First-principles data

| compound | symmetry | system | method | remark | result |
|---|---|---|---|---|---|
| NbVO5 | C2/m | Mo substituting for Nb, 1 in 6 | r2SCAN+D3(BJ) | - | ⟨d_NN⟩ (dopant site, 6-fold coordination) 1.962 Å; change in cell volume per atom -0.924 % |
| rock-salt calcium oxide | Fm-3m | substitutional rhenium impurity at the calcium site (Re_Ca), on 1 of 16 sublattice sites | r²SCAN | doubtful: the cell's symmetry or starting geometry may have kept it from a lower structure | ⟨d_NN⟩ (dopant site, 6-fold coordination) 2.288 Å |
| cubic BaMoO3 | - | substitutional tellurium impurity at the molybdenum site (Te_Mo), on 1 of 8 sublattice sites | r²SCAN | doubtful: the cell's symmetry or starting geometry may have kept it from a lower structure | ⟨d_NN⟩ (dopant site, 6-fold coordination) 2.097 Å |
| CoNb3S6 | P6322 | Zr substituting for Nb (site 1 of 2), 1 in 12 | r²SCAN | - | ⟨d_NN⟩ (dopant site, 6-fold coordination) 2.546 Å; change in cell volume per atom 0.985 % |